First-principles data

DFT (LDA) predicts that AsSbSTe2 in R3m has a theoretical minimum direct band gap of 0.358 eV.
WC gives Ba2InVO6 in P4/mmm a near-Fermi-level density of states (DOS, window half-width ≈ 0.2 eV) of 0.112 states/eV per atom.
DFT-PBE predicts that TiVWGe6 in P2 (+2.4% uniaxial strain along [010]) has a near-Fermi-level density of states (DOS, window half-width ≈ 0.2 eV) of 0.495 states/eV per atom, a strain energy of 8.542 meV/atom and an axial stress under uniaxial loading (tensile positive) of 7.316 GPa.
HSEsol predicts that Al2B3P5 in R3m has a theoretical minimum direct band gap of 2.125 eV.